When Mo((CH3)3CN)2(N(CH3)2)2 adsorbed on Mo(110) precovered with 9.1 H per nm² (1.75 nm² surface supercell) is calculated with RPBE//rev-vdW-DF2 (remark: the same calculation in rev-vdW-DF2 missed its lab check on clean surfaces), the Ead (negative = bound) is 0.19 eV and the adsorption energy difference from the bare surface (positive if weaker) is 0.62 eV. We ran HSE06 ΔSCF on r2SCAN geometries on a complex of Si at the Hf position and Si at the Hf position in m-HfO2 (charge 0, atom: Si with 5 O at 1.72 to 1.91 Å, part of the defect) (remark: such values missed their lab check; the frozen core may make Si's shifts 10 to 20% too large) and found that its Si 2p core-level binding energy shift relative to substitutional Si on the Hf site in charge state 0 is -0.05 eV. We ran r2SCAN+rVV10 on CF3C2H4SH adsorbed on clean W(110) surface (1.13 nm² surface unit cell) and found that its dipole moment change per cell upon adsorption (positive end outward = positive) is 0.32 e Å, its change in work function upon adsorption is -0.51 eV, its zero-point energy (ZPE) contribution to the adsorption energy is 0.03 eV and its entropy change on adsorption (harmonic approximation, 250 °C, 1 bar) is -202 J/(mol K). We ran HSE06 on r2SCAN geometries on a Ga atom (neighbours O at 1.87, 1.92, 1.99 and 2.21 Å; nearest metal Ga at 2.89 Å; 1.8 Å from the defect) with the most spin in its sphere at an O vacancy (charge +1; the missing O was bonded to 2 Ga and 1 Zn; nearest metals Ga at 1.8 Å, Zn at 2.0 Å, Ga at 2.7 Å, Ga at 3.5 Å and Ga at 3.6 Å) in amorphous Ga-Zn oxide (Ga:Zn = 1:1) (remark: not checked against measurements; a learned potential made the glass; this method's Ga and In couplings were 30 to 70% too small in two measured radicals; the isotropic part lacks core polarization; this form is never the stable one in HSE06) and found that its isotropic hyperfine coupling a_iso of gallium-69 is 2739 MHz, its ⁶⁹Ga hyperfine tensor eigenvalue closest to zero is 2664 MHz, its principal ⁶⁹Ga HFCC (middle in magnitude) is 2665 MHz and its principal value of A(⁶⁹Ga) with the largest magnitude is 2888 MHz. We ran ωB97M-V//ωB97X-D3(BJ) on the gas-phase dissociation GeMe(NH2)3⁺ → Ge(NH2)3 + CH3⁺ (remark: not checked against measurements) and found that its energy of dissociation at 0 K is 4.70 eV. We ran DD-r2SCAN on Cu at an interstitial site in α-Al2O3 (minimum-energy configuration at every charge state) (remark: the supercell may bias an open shell's anisotropy; not checked against measurements) and found that its min eig(Pij), elastic dipole tensor, q = +2, EF − E_VBM = 0 (positive for expansion) is 6.7 eV, its middle of the three eigenvalues of the elastic dipole P, charge state q = +2, Fermi level pinned at the VBM, P > 0 for expansion is 10.4 eV and its P_max(q = +2, EF = E_VBM), largest eigenvalue of the elastic dipole tensor (positive = expansion) is 40.5 eV. When dissociation of adsorbed Ru(CH2CHCHCH2) into Ru* and CH2CHCHCH2* on Ru(0001) is calculated with r2SCAN+rVV10//rev-vdW-DF2 (remark: the same calculation in rev-vdW-DF2 missed its lab check), the ETS − EIS, with the adsorbed reactant as initial state is 0.46 eV. When cyclo[CH(O)CHCHCHCH] adsorbed on Cu(111) is calculated with rev-vdW-DF2 (remark: this method missed its lab check), the E_f [H2O(g)/CH4(g)/H2(g) reference] is 6.50 eV. When Ru at an interstitial site in α-Sb2Te3 is calculated with HSE06, the d_min(Ru–Te), q = +1 is 2.74 Å and the d_min(Ru–Sb), q = -2 is 2.54 Å. When antisite Nb on the Al sublattice in tetragonal Al3Nb (space group I4/mmm, No. 139) (Wyckoff position 2b (Al), D0_22 phase) is calculated with r2SCAN, the defect relaxation volume (256-site supercell) is 5.8 Å^3, the distance from the point-defect atom to the closest niobium atom is 2.79 Å and the net atomic charge of the Nb defect atom from Bader analysis is 0.18 e. When SiH2* → SiH* + H* on the Ni/Si-terminated NiSi(010) surface (lattice parameters b < a < c) is calculated with optB88-vdW//rev-vdW-DF2 (remark: not checked against measurements), the reaction energy with each species adsorbed separately is -0.15 eV. When gaseous VO2 (name: vanadium dioxide) is calculated with PBE0-D3(BJ)//ωB97X-D3(BJ) (remark: the double hybrid and the other functionals disagree), the adiabatic ionisation energy is 8.77 eV. We ran r2SCAN on an In atom (neighbours O at 2.09, 2.17, 2.17, 2.23 and 2.53 Å; H at 1.86 Å; nearest metal Zn at 3.01 Å; 1.86 Å from the defect) at an O vacancy holding one H (charge +1; as H on metal; the missing O was bonded to 2 In and 1 Zn; nearest metals In at 2.1 Å, In at 2.1 Å, Zn at 2.3 Å, Ga at 2.9 Å and Zn at 3.1 Å) in InGaZnO4 (amorphous) (remark: not checked against measurements; a learned potential made the glass; the structure isn't a minimum in HSE06; without the cell's charged background, about 0.2 eV higher per unit of positive charge; with the core hole its sign may differ) and found that its In 1s binding energy shift without final-state effects, relative to the In average in the defect-free film is 0.40 eV and its In 1s binding energy shift in the initial-state approximation, relative to the same atom without the defect is 0.44 eV. We ran r2SCAN+rVV10 on N2H4 adsorbed on 4H-SiC(0001), with one OH on each top Si atom (coverage 1.02 per nm², intact) (remark: an idealized termination) and found that its E_def(surface) is 0.43 eV, its deformation energy of the adsorbate is 0.01 eV, its interaction energy between the deformed adsorbate and the deformed surface is -1.05 eV, its nonlocal dispersion contribution to the adsorption energy is -0.17 eV, its ZPE change on adsorption is 0.09 eV and its highest harmonic wavenumber of the adsorbate is 3556 cm-1. When boron-doped 3C-SiC (F-43m) with [B_Si] = 4.5×10²⁰ cm⁻³ (0.926% of that sublattice) (periodically doped with neutral impurities, r2SCAN cell parameters from before doping, excluding SOC) is calculated with TASK on r2SCAN geometries (remark: the same calculation in HSE06 missed its lab check), the m_opt (pristine host, rigid-band model, equal hole density) is 0.649 m₀ and the ħω_p (unscreened, undoped host in the RBA, equal hole density) is 0.976 eV. We ran r2SCAN+rVV10 on the etch step (*Ge)2GeCl2 → the surface without it + GeCl2(g) (GeCl2 leaving; once the site has reacted with 1 HCl) on Ge(111), with one Cl on each top Ge atom (1.25 nm² cell) (remark: includes the strain of a crowded layer) and found that its Ge-Ge distance at the transition state (a bond that the reaction breaks, shorter of two) is 3.19 Å, its Ge-Ge distance at the transition state (a bond that the reaction breaks, longer of two) is 3.20 Å and its lower limit of the imaginary vibrational frequency at the transition state is 64 cm-1.